First-principles data

Ba2HfO4 [I4/mmm, #139]; PET-OMat-S (machine-learned potential); atomic volume: 17.1 Å³/atom
Ag [Fm-3m]; revPBE; bulk elastic modulus: 78 GPa; vs experiment: bulk modulus = 101 GPa (fcc, 298 K)
CsAuSe [Cmcm, #63]; DFT (PBE); average electronic part of the relative permittivity: 4.311; isotropically averaged refractive index n(λ → ∞): 2.076
WTiS2Se2 [P3m1, #156]; GFN1-xTB (tight binding); atomic volume: 17.8 Å³/atom
TaWS3Se, ultrathin sheet, +2% uniaxial strain in its plane, at right angles to a shortest lattice vector; PET-OMAD-S (machine-learned potential); strain energy per atom: 3.515 meV atom⁻¹; 2D uniaxial stress σ (positive in tension): 1.836 N/m
K2CuBiBr6 [Fm-3m, #225], at 4 GPa; PET-MAD-S 1.6 (machine-learned potential); min. optical phonon freq. at Γ (imag. as negative): -51.68 cm⁻¹
ordered In0.25Sc0.25Al0.5N [P3m1, #156], +1% biaxial strain in the (10-10) plane; rVV10; directional harmonic mean hole mass ⟨1/mh*⟩⁻¹: 0.788 m_e; strain energy per atom: 2.254 meV atom⁻¹; average in-plane stress (tensile positive): 2.749 GPa
Ge2C3 [R3m, #160], at 8 GPa; rVV10; density of states within about 0.2 eV of the Fermi energy: 0.157 states/eV per atom